Simulation summary

Cd2Ti4SiC [P2/m], 1 + 1 superlattice by r²SCAN -> average distance between C and its 6 nearest neighbours 2.120 angstrom, average distance between Si and its 6 nearest neighbours 2.450 angstrom
CsRb3Pt2Bi2Sb2 [Cm], 2 + 2 superlattice by vdW-DF (remark: doubtful: it includes the strain energy of another functional's geometry) -> enthalpy of formation -0.48 eV atom⁻¹